| formula | symmetry | case | functional | remark | result | lab value |
|---|---|---|---|---|---|---|
| CdCl2 | P-3m1 | - | rev-vdW-DF2 | - | mass per unit volume 4.071 g/cm^3; mean nearest-neighbor separation 2.657 Å; cell parameter a 3.858 Å; c 5.801 Å; mean Cd-site bond distance (CN = 6) 2.657 Å | CdCl2 (hexagonal, R-3m): density = 4.047 g/cm³ (298 K) |
| CuPt-ordered AsGa2P | - | under biaxial strain of +1.5% in the (11-20) plane, other dimensions fixed | GGA-PBEsol | - | strain energy Es 5.483 meV/atom; average in-plane stress (tensile positive) 2.654 GPa | - |
| HfPtS4 | P3m1 | at the lattice parameters of HfSnS4 | rev-vdW-DF2 | doubtful | reciprocal of the direction-averaged inverse hole effective mass 1.565 m_0 | - |
| Fe3AlSi | Pm-3m | - | GGA-PBEsol | - | enthalpy of formation 0.5 eV per atom | - |